DFT results

atomic O adsorbed on 4H-SiC(000-1), with one H on each top C atom, coverage of 1.02 nm⁻² by r2SCAN+rVV10 (remark: at best metastable, as a reacted form is lower in r2SCAN+rVV10; a bond of the surface opens) => net atoms-in-molecules (Bader) charge on the adsorbate -1.41 e, shift in the local vacuum level above the surface upon adsorption 0.29 eV, adsorbate spin magnetic moment from Hirshfeld partitioning (absolute value) 0.00 μB
bare Ru(0001) surface, full inhibitor layer of dichlorodimethylsilane (bound by SiMe2Cl2 → SiC2H5Cl2* + ½ H2), 1.57 nm² supercell, coverage of 2.5 molecules/nm² by r2SCAN+rVV10 (remark: this method missed its lab check on layers' densities and losses; a denser layer of further products may form; a molecule has in effect broken) => mean ΔE_rxn per molecule -0.97 eV, reaction energy for re-adsorption of the most weakly bound molecule -0.75 eV
argutite (GeO2), substitutional N on the O site, neutral charge state with 1 unpaired electron by GGA-PBEsol => d(N–Ge) for the 2 closest Ge atoms 1.92 Å, radial force constant kr between N and each of its 2 nearest Ge neighbours 11.0 eV/Å², d(N–Ge) for the 3rd nearest Ge atom 1.93 Å, N–Ge bond-stretching force constant k (3rd closest Ge atom) 10.2 eV/Å², minimum nitrogen–oxygen separation r_min 2.49 Å, radial force constant of the shortest N–O pair 6.2 eV/Å²
wurtzite GaN with Lu on 8.33% of the cation sites, stress-free, one quasi-random Ga44Lu4N48 cell, uniform polarization reversal through the layered hexagonal structure by r2SCAN+rVV10 (remark: not checked against measurements) => polarization switching barrier 415.9 meV per formula unit, energy of the polarization-reversed state with respect to the starting state, for a fixed dopant arrangement 0.1 meV per formula unit, switched charge density along c divided by two (Ps) 128.7 μC/cm²